aniline adsorbed on hydroxylated monoclinic HfO2(001), with 7.6 bridging OH per nm², coverage 0.95 per nm², intact by RPA@PBEsol//r2SCAN+rVV10 (remark: not checked against measurements) -> adsorption energy (negative if bound) -1.16 eV
wurtzite AlN alloyed with Ca and Hf at 4.17% and 4.17% of the cation sites, respectively, 0 GPa, Al₄₄Ca₂Hf₂N₄₈ quasirandom supercell, single configuration, one polar domain by r2SCAN (remark: not checked against measurements) -> second-order elastic constant C11 365 GPa, second-order elastic constant C12 138 GPa, second-order elastic constant C13 113 GPa, second-order elastic constant C33 327 GPa, second-order elastic constant C44 112 GPa
Mg in place of Al at the 180° domain wall on (10-10) in wurtzite AlN, the zigzag inversion boundary IDB*, at -2% biaxial strain across the polar axis, charge -1, one defect per 92 Å² of wall by LDA on r2SCAN+rVV10 geometries (remark: not checked against measurements; a deeper place may be missing; uncorrected for its images' field, which can attract the wall) -> defect–domain-wall binding energy (positive = attractive) 0.053 eV
tetragonal HfO₂ (P42/nmc) whose cation sites are 6.25% La and 6.25% Gd and whose O sites are 3.12% vacant for charge compensation, relaxed lattice parameters and positions (zero stress), one Hf₂₈La₂Gd₂O₆₂ SQS, no configurational averaging by r2SCAN+rVV10 (remark: the tetragonal cell is distorted, and is tetragonal only on average) -> ECN of O 3.4, average bond length of O 2.153 Å
amorphous InGaZnO_x (In/Ga/Zn molar ratio 2/1/2), O atom (neighbours Ga at 2.00 Å (which has 5 O), In at 2.15 Å (4 O), In at 2.28 Å (6 O), In at 2.41 Å (6 O); 3.18 Å from the defect) at an O vacancy (charge +1; the missing O was bonded to 2 In and 1 Ga; nearest metals In at 1.7 Å, In at 2.1 Å, Ga at 2.1 Å, Ga at 3.2 Å and Zn at 3.4 Å) by HSE06 on r2SCAN geometries (remark: a learned potential made the glass; it may ionize in a larger cell; this form is never the stable one in HSE06) -> N_s↑ − N_s↓ in the atom's PAW sphere 0.007 electrons, p-orbital spin population in the atom's PAW sphere 0.061 electrons
initially unpassivated aluminum (110) surface with nitrogen adsorbed to an areal density of 2.2 atoms/nm², reaction 1/2 N2(g) → N(surface), lateral cell area of 0.90 nm² by rev-vdW-DF2//r2SCAN+rVV10 (remark: r2SCAN+rVV10 missed its lab check; a rebuilt layer, which a real surface needn't reach) -> mean differential reaction energy over the range from zero to this coverage -1.49 eV, coverage-averaged reaction energy, 1.1 nm⁻² → this coverage -1.73 eV
single Li atom on S-deficient freestanding monolayer 1T-HfS₂, one S atom removed from the top surface by HSE06+rVV10 on r2SCAN+rVV10 geometries (remark: not checked against measurements; a trap on the path costs more to leave) -> energy barrier for penetration through the sheet from above, measured from the landing site 2.27 eV, E_a for penetration of the sheet from below, from the landing site 2.17 eV
a-Al₂O₃ with OH coverage of 7.2 nm⁻², Cl atom (in Cl2P; bonded to P; one of 2 alike) of reacted PCl3 (split into Cl2P (on O) and HCl (with H from the slab, with no bond to the surface)), areal coverage of 0.90 per square nanometer by PBEsol ΔSCF on r2SCAN+rVV10 geometries (remark: not checked against measurements; one small patch, and a learned potential made the glass; the surface is metastable, as it has a lower form; other products may be lower) -> E_B(Cl 2p3/2) − E_B(Cl 2p3/2, Cl bonded to P in PCl₃ gas) -2.06 eV
amorphous In-Ga-Zn oxide (In:Ga:Zn = 2:1:1), O atom (bonded to 2 In and 1 Ga; 2.63 Å from the defect) at an O vacancy holding one H (charge +1; as H on metal; the missing O was bonded to 3 In and 1 Zn; nearest metals In at 1.9 Å, In at 2.2 Å, In at 2.3 Å, Ga at 3.5 Å and Zn at 3.5 Å) by r2SCAN (remark: such values missed their lab check; a learned potential made the glass; includes a lasting rearrangement of the glass) -> ¹⁷O quadrupole coupling constant (C_Q) 5.11 MHz, EFG asymmetry parameter η 0.42
reaction producing InF₂(OH)(H₂O) plus In(OH)₃(H₂O) from In(OH)₂(OInF(OH)(H₂O))(H₂O) and HF in aqueous medium, 1 mol dm⁻³ in pure water, undissociated forms, no explicit solvent by ωB97M-V/C-PCM//B3LYP-D4 (remark: checked against only a few measurements) -> change in Gibbs energy on reaction at 25 °C 7.0 kJ/mol
molybdenum disilicide, (4 3 -1) surface, C11b structure, unreconstructed, vicinal to (110), second lowest-energy edge termination in PBEsol at midway chemical potentials, whose least coordinated atom is Si with 5 neighbours, with 1 more Si atom per period than the crystal and its terraces would have by r2SCAN+rVV10 on rescaled PBEsol geometries (remark: not checked against measurements) -> surface energy γ (chemical potentials midway between the pure elements' limits) 2.8 J m⁻²
a-InGaZnO₄, In atom (bonded to 5 O; to 6 O without the defect; 3.76 Å from the defect) at an O vacancy holding one H (charge -1; as H on metal; the missing O was bonded to 3 In and 1 Ga; nearest metals In at 2.1 Å, In at 2.3 Å, Ga at 2.4 Å, In at 2.6 Å and Ga at 3.7 Å) by r2SCAN (remark: not checked against measurements; a learned potential made the glass; metals trap two of the electrons, and in HSE06 such forms are almost never as stable as charge +1; without the cell's charged background, about 0.2 eV higher per unit of positive charge; with the core hole its sign may differ) -> initial-state contribution to the In 1s binding energy shift from the average over In atoms in the defect-free film -0.10 eV, In 1s binding energy shift in the initial-state approximation, relative to the same atom without the defect -0.01 eV
atomic carbon adsorbed on rhodium (111) with iodine preadsorbed at 4.0 atoms/nm², simulation cell of 1.01 nm² in the surface plane by rev-vdW-DF2 -> Bader charge on the adsorbate (net) -0.39 e, change in work function due to adsorption 0.08 eV, maximum harmonic vibrational wavenumber of the adsorbate 579 1/cm
β-Si3N4 (space group P63/m), C on Si's site next to C on Si's site, charge -1, spin 1/2, about C1 symmetry, nucleus: N with 1 C at 1.45 Å and 2 Si at 1.75 to 1.77 Å, 1.45 Å from the atom with the most spin by r2SCAN on HSE06 geometries (remark: this charge is never the stable one; in a test radical the isotropic part was over 25% off the all-electron value) -> ¹⁴N isotropic hyperfine coupling constant 6.35 MHz, dipolar hyperfine coupling T of ¹⁴N (A∥ = A_iso + 2T) 3.97 MHz
gaseous aluminium trichloride (AlCl3), Al atom (bonded to 3 Cl), isolated molecule by r2SCAN ΔSCF on r2SCAN+rVV10 geometries (remark: its lab check passed, but lacked some of these elements; its calibration, in a metal, may not carry over) -> Al 2p3/2 BE (vs. E_vac, one-point calibration to experiment) 82.64 eV
SiH₂Cl(ads) on CoSi₂(111) with Si termination by optB88-vdW//rev-vdW-DF2 (remark: the same calculation in rev-vdW-DF2 missed its lab check) -> formation energy taking SiH₄(g), HCl(g) and H₂(g) as reference states -1.72 eV
gaseous SiH2(OEt)⁺, singlet, cation of: ethoxodihydridosilicon by ωB97X-D3(BJ) -> zero-point vibrational energy (ZPVE) 2.399 eV
Ir (space group Fm-3m), free-standing 1.09 nm thick (110) film, 8 atomic layers, with 9.5 H atoms/nm² adsorbed in an ordered layer on the top face, 300 K, current along [001] by r2SCAN (remark: not checked against measurements) -> ballistic-limit G/W 14.9 G₀/nm, conductance per unit cross-section in the ballistic limit 1.06 ×10¹⁵ S/m², ballistic conductance per unit area relative to bulk 0.523, electrical conductivity normalized to the bulk value for the same constant relaxation time 0.244
clean W(110), reaction [C5H13O2Si]* + Mo(CO)6 → [C5H13O2Si]Mo(CO)5* + CO at a full inhibitor layer of trimethoxy(propyl)silane (bound by Si(nPr)(OMe)3 → SiC5H13O2* + CH2O* + ½ H2; 2.0 per nm²), at a gas pressure of 10 Pa, in a 1.48 nm² simulation cell by transition-state theory on r2SCAN+rVV10 (remark: not checked against measurements; an unconfirmed saddle; with estimated vibrations) -> log10 of the forward prefactor in s⁻¹ at 250 °C, with the adsorbed state as the initial state 10.0, log10 of the surface reaction rate constant relative to the adsorbed state, k in s⁻¹, T = 250 °C -5.7
α-cristobalite SiO₂(101) with a single-silanol density of 4.9 nm⁻², band of the Si-O stretch of O bonded to Hf and Si (mixed with the Hf-O stretch of O bonded to Hf and Si; one mode per cell) at the reacting site after the step Hf-O-H* + ZrCl4 → Hf-O-ZrCl3* + HCl (earlier: HfCl4 binds at O-H and loses Cl as HCl, then H2O replaces the grafted group's Cl with OH, releasing HCl (three times)), lateral cell size 1.6 nm² by PBEsol (remark: the product may have lower forms) -> ⟨d⟩ of the stretching bonds 1.626 Å
wet-etch step in which HCl in water breaks the Ga-N bond of the GaN cluster model GaCl₂(H₂O)-NH₂, reactants plus 3 explicit H2O, preformed etchant complex conc. 1 M, incoming group attaches to the metal first by B3LYP-D4/C-PCM (remark: this method missed its lab check; the metal has fewer neighbors than in many solids, so may react far more easily than its film; the metal may hold too few waters; ωB97M-V's barriers on metals are below measured ones) -> G(top) − G(bottom) at 25 °C for the two points that set the ωB97M-V barrier 53.7 kJ/mol
reaction in which OH⁻ cleaves the Nb–N bond of NbO(OH)₂-NHNbO(OH)₂, a model fragment of an oxidised niobium nitride surface, in an aqueous medium, 1 M etchant, +3 explicit H2O, hydrolytic cleavage by PBE0-D3(BJ)/SMD//B3LYP-D4 (remark: this method missed its lab check; includes the metal's uptake of water; the metal may hold too few waters; forms with a further bridge, which can be much lower, were left out) -> Gibbs free energy of the reactant complex relative to the separated reactants at 25 °C -100.3 kJ/mol, activation free energy ΔG‡ for breaking the Nb-N bond at 25 °C (referenced to infinitely separated reactants) -55.6 kJ/mol, Gibbs free energy of the product complex relative to the separated reactants at 25 °C -135.2 kJ/mol
fluorine substituting for oxygen in amorphous indium gallium oxide with In:Ga = 1:1, O site, originally CN = 3 with r(O–Ga) = 1.90, 1.92 Å and r(O–In) = 2.24 Å, E_C − E_F = 0, w.r.t. ½F₂ and ½O₂ by HISS (remark: a learned potential made the glass; not checked against measurements; one site in one model; may include the glass's own relaxation) -> charged-state formation energy (q = +1) -0.43 eV, charged-state formation energy (q = -1) 0.14 eV
amorphous indium gallium zinc oxide (In:Ga:Zn = 5:1:6 in atomic ratio) with interstitial hydrogen, charge state -1, H bonded to Zn (1.58 Å) and In (1.86 Å), closest O 2.49 Å away from H by r2SCAN (remark: a learned potential made the glass; this method's wavenumbers just missed their lab check) -> highest harmonic wavenumber of H 1817 1/cm, net Bader charge of H -0.39 e